Simulation summary

Crystal; Method; Remark; Result
junction between Cd0.25Mg0.75Se0.6875Te0.3125 and HgMgSe (25% Hg) grown on Hg0.25Mg0.75Se(001); HSE06 + SOC; -; "conduction band step from the first layer to the second layer -0.554 eV; valence band step from the second layer to the first layer 0.456 eV; computed energy gap of the first layer 2.21 eV; computed energy gap of the second layer 2.11 eV"
In0.9375Al0.0625P/In0.8125Ga0.1875As0.625P0.375 on AlAs0.5Sb0.5(001); HSE06 + SOC; -; "conduction band step from the first layer to the second layer -0.333 eV; valence band step from the second layer to the first layer -0.306 eV; computed energy gap of the first layer 1.43 eV; computed energy gap of the second layer 0.788 eV"
junction between Sr0.5Pb0.5HfO3 and PbSnO3 grown on PrScO3(001); a dielectric-dependent hybrid + SOC; this method failed a lab check: barrier for electrons; conduction band step from the first layer to the second layer -1.42 eV
junction between InP and In0.8125Ga0.1875As0.25P0.75 grown on InP(001); HSE06 + SOC; -; "conduction band step from the first layer to the second layer -0.0825 eV; valence band step from the second layer to the first layer -0.153 eV; computed energy gap of the first layer 1.38 eV; computed energy gap of the second layer 1.15 eV"